Simulation summary

At the finite-field PBEsol level, those unreacted Si-H bonds that were held in place (14 per cell) around the step BH3(g) + H* → BH2* + H2(g) (at a surface Ge atom next to Ge) on H-passivated Si(001)-2×1 (slab model with a cell area of 2.4 nm²) (remark: not checked against measurements; each bond is taken as a local mode) shows a total IR intensity of their stretching modes before the reaction step (electric field normal to the surface) of 185 km/mol.